First-principles data

Q: What does HSE06 give for CdLi2Se4Sn (I-42m)?
A: The calculated band-gap energy is 2.19 eV.
In the lab, CdLi2Se4Sn (orthorhombic) shows a band gap of 2.2 eV.

Q: What does GGA-PBEsol give for C4Cr2HfSi (P3m1) (remark: without LO-TO splitting)?
A: The maximum zone-center phonon frequency (no LO-TO splitting) is 710 cm^-1.